With r2SCAN+rVV10, we obtain for C8H12Cd2O11 [#2] an E(VB) − E(VB−1) of 0.02 eV. Calculations on CaRuO4 [#141] with r2SCAN meta-GGA yield an electron effective mass of 9.10 m0. With HSE06 hybrid DFT, we obtain for KCr3O5 [C2/m] a computed energy gap of 4.17 eV. With r2SCAN meta-GGA, we obtain for Y2Si3 [#63] a CIELAB lightness L* of 80, a CIELAB red-green coordinate a* of -1, a b* of 9 and a CIELAB chroma C* of 9. With r2SCAN+rVV10, we obtain for Au2BiSb [#59] a ratio of absorption cross-section to particle volume for a small sphere suspended in water at wavelengths of 400 to 700 nm of 16 μm²/μm³ and a ratio of absorption cross-section to particle volume for a small sphere suspended in water at wavelengths of 700 to 1350 nm of 3.2 μm²/μm³. With r2SCAN+U+rVV10, we obtain for Cs2RbCoCl6 [#225] an E_form of -1.68 eV atom⁻¹. Calculations on GaCrSe3 [#11] with r2SCAN+rVV10 shifted to the HSE06 gap yield a computed E_onset − E_g of 0.33 eV, an absorption threshold for vertical transitions at α = 10 μm⁻¹ of 2.40 eV, a direct optical absorption coefficient α at λ = 589 nm of 5.1 per μm and a maximum theoretical PV efficiency for a 0.5-micrometer-thick absorber (direct absorption only) of 21.5 %. Calculations on Mg3RhAl3Si2 [#189] with r2SCAN meta-GGA yield an E_form of -0.35 eV atom⁻¹. With r2SCAN shifted to the HSE06 gap, we obtain for Ba2CaOsN4 [#59] a computed E_onset − E_g of 0.06 eV, an absorption threshold for vertical transitions at α = 10 μm⁻¹ of 1.16 eV, a direct optical absorption coefficient α at λ = 589 nm of 18 per μm and a maximum theoretical PV efficiency for a 0.5-micrometer-thick absorber (direct absorption only) of 30.6 %. Calculations on Fe3RhAl4 [#123] with r2SCAN meta-GGA yield a net spin moment of 0.00 μ_B/atom. Calculations on RbHoSnI6 [#149] with r2SCAN+rVV10 yield an electron effective mass m_n* (density of states) of 3.3 m0, an effective conduction band density of states (300 K) of 1.5e+20 per cm³, an energy difference between the first and second conduction bands of 0.12 eV, a hole mass of 4.4 m0, a m_h* (DOS) of 5.4 m0 and a 300 K effective density of valence-band states N_V of 3.1e+20 per cm³. With r2SCAN meta-GGA, we obtain for MgAgAu2 [#119] a bare plasma frequency ω_pl of 8.14 eV, a Fermi velocity v_F (rms) of 12.8 ×10⁵ m/s, a product of resistivity and mean free path of 9.58 ×10⁻¹⁶ Ω m², a minimum unscreened plasma frequency of 7.67 eV, a maximum plasma frequency of 9.01 eV and a ρλ along the most favorable axis of 7.90 ×10⁻¹⁶ Ω m². With r2SCAN+rVV10, we obtain for K2PbHgBr6 [#146] an average K Bader charge of 0.86 e, an average Pb Bader charge of 1.19 e, an average Hg Bader charge of 0.79 e and an average Br Bader charge of -0.62 e. With r2SCAN meta-GGA, we obtain for NdRh3B [Pm-3m] (remark: metallic, and in good metals electrons carry most of the heat) a Pugh's ratio B/G of 2.22, a longitudinal sound velocity of 5.40 km s⁻¹, a v_t of 2.86 km s⁻¹, an average acoustic velocity of 3.20 km s⁻¹, a T_Debye of 385 K and a minimal lattice thermal conductivity (k_min) of 1.0 W/m·K. With r2SCAN meta-GGA, we obtain for LaTiSi3 [#194] (remark: metallic, and in good metals electrons carry most of the heat) a κ_e (Wiedemann–Franz, 300 K) of 31 W/m·K, a Pugh's ratio B/G of 1.36, a longitudinal sound velocity of 6.67 km s⁻¹, a v_t of 4.07 km s⁻¹, an average acoustic velocity of 4.49 km s⁻¹, a T_Debye of 498 K and a minimal lattice thermal conductivity (k_min) of 1.1 W/m·K. Calculations on Sr2PtAgIn4 [#38] with r2SCAN meta-GGA yield a bulk modulus K of 50 GPa. Calculations on recoil-free γ-ray resonance absorption by iridium-193 in Y2NiIr4Ge3 [#115] with r2SCAN meta-GGA yield an average isomer shift relative to Ir metal of 0.24 mm/s. With r2SCAN meta-GGA, we obtain for La2YRhAl3Si2 [Amm2] a bare plasma frequency ω_pl of 2.68 eV, a Fermi velocity v_F (rms) of 4.20 ×10⁵ m/s, a product of resistivity and mean free path of 29.3 ×10⁻¹⁶ Ω m², a minimum unscreened plasma frequency of 2.30 eV, a maximum plasma frequency of 2.90 eV and a ρλ along the most favorable axis of 23.9 ×10⁻¹⁶ Ω m². With r2SCAN meta-GGA, we obtain for ordered Hf0.5Ti1.5Sb [#107] a 450 nm reflectance of 39 %, a 550 nm reflectance of 45 %, a 633 nm reflectance of 50 % and a 650 nm reflectance of 51 %. With r2SCAN+rVV10, we obtain for Tl2PbCl2F2 [#139] a m_h (∥ ab) of 0.39 m0. Calculations on Sc3HfAl4 [#51] with r2SCAN meta-GGA yield an electronic density of states N(E_F) with SO coupling of 0.57 per eV per atom and a spin-orbit-corrected cohesive energy E_coh of 4.48 eV atom⁻¹. With r2SCAN meta-GGA, we obtain for MoGaAl [#1] an E_form of -0.18 eV atom⁻¹. With r2SCAN+rVV10, we obtain for C26H20B2Cl2N4O4 [#2] an E(VB) − E(VB−1) of 0.10 eV. With HSE06 hybrid DFT, we obtain for MnScBr6 [#12] a computed energy gap of 0.48 eV.